Computed values

At the GGA-PBEsol level, BaO4 in C2/c shows a mean atomic volume of 13.7 A^3/atom. At the PET-OMAD-S (machine-learned potential) level, tetragonal Ta<sub>2</sub>WV in No. 123 shows a mean atomic volume of 16.0 A^3/atom. At the rev-vdW-DF2 level, cubic RhZnSn in No. 216 shows a mean atomic volume of 18.9 A^3/atom. According to GGA-PBEsol, cubic CaCu<sub>2</sub>In in No. 225 has a stiffness matrix element C44 of 26.06 GPa, a Drude plasma energy ħω_p averaged over directions of 6.415 eV, a ⟨ρλ⟩ (orientational average) of 9.916 10⁻¹⁶ Ω m², a Poisson's ratio (Hill) of 0.345, a polycrystalline longitudinal sound velocity of 4.000 km/s and a shear sound speed (polycrystalline) of 1.945 km/s. At the PET-MAD-S 1.6 (machine-learned potential) level, orthorhombic Ba<sub>3</sub>SeTe<sub>2</sub> in No. 71 shows a bulk modulus K of 33 GPa. According to r2SCAN+SOC, LaYAg2 in Amm2 has a DOS within ~0.2 eV of E<sub>F</sub> of 0.907 states/eV per atom and an average Fermi velocity of 2.875 10⁵ m/s. At the GGA-PBEsol level, orthorhombic In<sub>3</sub>GaP<sub>4</sub> in No. 25 (remark: without LO-TO splitting) shows a highest-frequency Γ mode without LO–TO splitting of 350 cm-1. At the GGA-PBEsol level, tetragonal Ga<sub>8</sub>Sb<sub>5</sub>As<sub>3</sub> in No. 119 shows a mean atomic volume of 26.3 A^3/atom.